## Sr2Ag2SeSF2 in P4mm, No. 99
HSE06 results
V/N: 20 A^3/atom

## NbMoTe3I in C2/m, No. 12
r2SCAN+rVV10 results
V/N: 28 A^3/atom